Ti7As2S2 in Imm2, #44, point defect v_Ti^{0} (3-fold site), 33 atoms/cell by r²SCAN+SOC => density of states within about 0.4 eV of the Fermi level 0.709 states/eV per atom
BaPdZnSb2 in Cmme, Bi substituting for Sb (4-fold site), 1 in 12 by BEEF-vdW => density of states within about 0.4 eV of the Fermi level 0.304 states/eV per atom
SrAuAg2 in R3m, #160, point defect Mg_Ag (10-fold site), substitution level 1/16 by DFT (PBEsol) => density of states within about 0.4 eV of the Fermi level 0.352 states/eV per atom
La8As5S3 in R-3m, #166 by hybrid DFT (HSE06) => density of states within about 0.4 eV of the Fermi level 0.278 states/eV per atom, shear modulus (Hill average) 46.26 GPa, Young's modulus (Hill average) 115.1 GPa, elastic constant C11 133.9 GPa, elastic constant C12 39.14 GPa, elastic constant C13 53.08 GPa
TaRh2Ga in P4/mmm, #123, point defect v_Rh^{0}, 32 atoms/cell by hybrid DFT (HSE06) => density of states within about 0.4 eV of the Fermi level 0.389 states/eV per atom
ordered Hf1.5Ti1.5Al0.75In0.25 in Fmm2, #42 by DFT (r2SCAN) => density of states within about 0.4 eV of the Fermi level 0.875 states/eV per atom, energy of mixing from Hf3Ti3Al2 and Hf3Ti3In2 in the Pmm2 structure 5.180 meV/atom
V2Bi in I4/mmm, #139 by DFT (PBEsol) => density of states within about 0.4 eV of the Fermi level 0.803 states/eV per atom
Ag2CuAlSe4 in I-4, #82, point defect In_Cu, substitution level 1/4 by DFT (r2SCAN) => density of states within about 0.4 eV of the Fermi level 0.553 states/eV per atom
Lu2Sc2In2O in Fmmm by vdW-DF-C09 => density of states within about 0.4 eV of the Fermi level 0.514 states/eV per atom
Ti2FeIr2PdZn2 in P-4m2, #115 by BLYP => density of states within about 0.4 eV of the Fermi level 0.340 states/eV per atom
Pd20Te7 in R-3, Cl substituting for Te (12-fold site), 1 in 14 by DFT (PBEsol) => density of states within about 0.4 eV of the Fermi level 0.467 states/eV per atom
Mg2Au9Ag in P4/mmm, #123, point defect Cd_Mg, substitution level 1/4 by r²SCAN-L => density of states within about 0.4 eV of the Fermi level 0.283 states/eV per atom
Pd3Ni3Ge2Si in P31m, #157, point defect Ge_Ni^{0}, 27 atoms/cell by DFT (PBEsol) => density of states within about 0.4 eV of the Fermi level 0.297 states/eV per atom
Ag7Te3Se in Cm, neutral Ag vacancy (site 5 of 5), 33-atom cell by OFR2 => density of states within about 0.4 eV of the Fermi level 0.415 states/eV per atom
Cu3Au-type MgPt3 by HSEsol => density of states within about 0.4 eV of the Fermi level 0.626 states/eV per atom
TiMo2Mn in F-43m, neutral Ti-on-Mn antisite, 32-atom cell by mBEEF => density of states within about 0.4 eV of the Fermi level 0.732 states/eV per atom
Mg5La6Ag in Cmmm, neutral Ag-on-La antisite (14-fold site), 36-atom cell by DFT (PBEsol) => density of states within about 0.4 eV of the Fermi level 1.034 states/eV per atom
Mg9Si5 in P6_3/m, #176 by r²SCAN+rVV10 => density of states within about 0.4 eV of the Fermi level 0.069 states/eV per atom
CuNiIrS4 in Imma by DFT (r2SCAN) => density of states within about 0.4 eV of the Fermi level 0.462 states/eV per atom
Zr5TaGe4 in P4/m, #83, point defect Ge_i^{0}, 30 atoms/cell by vdW-DF-C09 => density of states within about 0.4 eV of the Fermi level 0.521 states/eV per atom
SrZn2AlSi in I4mm, neutral Si vacancy, 25-atom cell by DFT (PBEsol) => density of states within about 0.4 eV of the Fermi level 0.339 states/eV per atom
La2Rh4AlGe3 in P-4m2, #115, point defect Rh_Ge^{0} (5-fold site), 30 atoms/cell by vdW-DF-cx => density of states within about 0.4 eV of the Fermi level 0.623 states/eV per atom
Ge4C in P-1, #2 by r²SCAN+SOC => density of states within about 0.4 eV of the Fermi level 0.055 states/eV per atom
CaZnGe in P6_3/mmc, #194, point defect v_Ge^{0}, 24 atoms/cell by DFT (PBEsol) => density of states within about 0.4 eV of the Fermi level 0.346 states/eV per atom